Computed values

crystal & space group & theory & κ$_L$ (Slack, 300 K) [W/m-K] \\
\hline
Ni$_5$O$_8$ & P2/m, No. 10 & Slack's formula on r2SCAN+U's elastic constants & 4.7 \\
InZn$_2$PSe$_2$ & P3m1, No. 156 & Slack's formula on r2SCAN+rVV10's elastic constants & 4.3 \\
Pd3Pt5Se8 & P-4 & Slack's formula on r2SCAN's elastic constants & 1.0 \\
AlSiCN & P3m1, No. 156 & Slack's formula on r2SCAN's elastic constants & 126.9 \\
Ti$_2$NaBrCl$_8$ & P2$_1$/m, No. 11 & Slack's formula on r2SCAN+U+rVV10's elastic constants & 0.5 \\
Ga$_2$La$_2$PbBaO$_8$ & P2$_1$, No. 4 & Slack's formula on r2SCAN's elastic constants & 2.4 \\
ordered Ga$_{0.2}$Al$_{0.8}$N & R3m, No. 160 & Slack's formula on r2SCAN's elastic constants & 34.8 \\
ordered Ga$_{0.2}$Al$_{0.8}$P & R3m, No. 160 & Slack's formula on r2SCAN+rVV10's elastic constants & 12.0 \\
SnRb$_4$O$_4$ & P2$_1$2$_1$2$_1$, No. 19 & Slack's formula on r2SCAN's elastic constants & 0.3 \\
AlBe$_3$CuO$_5$ & R3m, No. 160 & Slack's formula on r2SCAN's elastic constants & 29.9 \\
Sn$_3$In$_{14}$Mg$_3$Y$_4$N$_{24}$ & P3, No. 143 & Slack's formula on r2SCAN's elastic constants & 2.1 \\
Al6Sb4Te3 & Imm2 & Slack's formula on r2SCAN+rVV10's elastic constants & 1.7 \\